{"compound": "Fr2NaLi3P2", "space_group": "Pm", "method": "DFT (r2SCAN)", "energy of mixing ΔE_mix (reference states: FrNa2P and FrLi2P, both in space group Pmmn) [meV atom⁻¹]": 27.95}